Calculated properties

Within LDA, BiCoO3 [P4mm] (at a pressure of 6 GPa) is found to have a volume per atom of 10.5 Å³ per atom.
Bi2TeI [R-3m] was studied in PBE+D3(BJ), where its volume per atom equals 36.6 Å³ per atom.
A nanosheet of Se2V (using the VS2 cell parameters) was studied in PBEsol, where its average nearest-neighbour interatomic distance equals 2.441 Å, its separation of the outermost nuclei along the surface normal equals 3.284 Å and its average nearest-neighbor distance at the 3-coordinate Se site equals 2.441 Å.
Within r2SCAN, Cd6Se5Te [Cm] (+1.5% biaxial strain in the (010) plane) is found to have a volume per atom of 30.3 Å³ per atom.
Within r2SCAN, AlAs2B [I212121] (ε_[001] = -2%, uniaxial) is found to have a volume per atom of 17.8 Å³ per atom.
As2Ga3P [Imm2] was studied in PET-MAD-S 1.6 (machine-learned potential), where its volume per atom equals 21.9 Å³ per atom.
In3GaSb4 [P-43m] was studied in revPBE+D3 (remark: doubtful), where its wavenumber of the lowest-lying optical phonon at the Brillouin zone centre (negative if imaginary) equals 38.88 cm-1.
Within vdW-DF-C09, HgCl2 [R-3m] is found to have an arithmetic mean of the Voigt and Reuss shear moduli of 9.88 GPa, a VRH Young's modulus of 26.64 GPa, a C11 of 53.24 GPa, a C12 of 28.46 GPa and a C13 of 19.41 GPa.
Al3GaSb4 [P-43m] (at 6 GPa) was studied in PBE, where its lattice parameter along the a axis equals 6.026 Å, its ρ equals 4.840 g cm⁻³, its average nearest-neighbour interatomic distance equals 2.608 Å, its shortest Sb–neighbor distance in the first coordination shell equals 2.606 Å, its maximum first-shell Sb–neighbour separation r_max equals 2.610 Å and its volume change equals -9.421 %.
Within SevenNet-l3i5+D3(BJ) (machine-learned potential), AlCu2GaO4 [P2/m] is found to have an E_form of -1.72 eV per atom.
Within PBEsol, AgLi3Ni3O8 [R-3m] ((0001) plane strained biaxially by +3%) is found to have a spin polarization around the Fermi energy of 45.45 %, a highest spin moment of any atom of 0.575 Bohr magnetons, a strain energy Es of 13.93 meV per atom and an avg. in-plane stress (+ = tension) of 7.911 GPa.
CoNi3Si4 [Pmc21] ((001) plane strained biaxially by +1.6%) was studied in r2SCAN, where its density of electronic states g(E) within roughly 0.4 eV on either side of the Fermi level equals 0.287 states/eV per atom.